We ran HSE12 on the (101̄0) face of Al3 Ga2 Pt1 Sc3 in P6̄2m (t_film = 11.5 Å) and found that its theoretical band gap is 0.00 eV.
We ran HSE12s on K2VCl3F in Immm (remark: not the ground state) and found that its theoretical band gap is 4.12 eV.
We ran DFT (r2SCAN) on the (112̄0) face of Co3 Fe1 Ni2 in P3m1 (t_film = 6.1 Å) and found that its theoretical band gap is 0.00 eV.
We ran HSEsol on the (001) face of Cs2 Po5 in C2/m (t_film = 15.9 Å) and found that its theoretical band gap is 0.42 eV.